DFT results

amorphous InGaZnO4 cooled from the melt at 270 K/ps, O atom (bonded to 2 In and 2 Zn; 2.71 Å from the defect) at interstitial H (charge -1; as H on metal; nearest metals Zn at 1.6 Å, Zn at 2.0 Å, In at 2.7 Å, Ga at 2.8 Å and Zn at 3.1 Å) by r²SCAN (remark: such values missed their lab check; a learned potential made the glass; usually not the lowest form at this charge; includes a lasting rearrangement of the glass) => quadrupole coupling C_Q of ¹⁷O -3.81 MHz, field-gradient asymmetry η 0.26